First-principles data

At the r2SCAN+rVV10 level, EtCpH adsorbed on hydroxylated α-Al2O3(0001), with 15.3 bridging OH per nm² (molecular adsorption, coverage 0.73 nm⁻²) shows a deformation energy of the surface of 0.02 eV, an adsorbate strain energy (distortion/interaction analysis) of 0.01 eV, an interaction term of the adsorption energy, with adsorbate and surface in their deformed geometries of -0.78 eV and a ΔE<sub>c</sub>,nl on adsorption (nonlocal dispersion term) of -0.41 eV.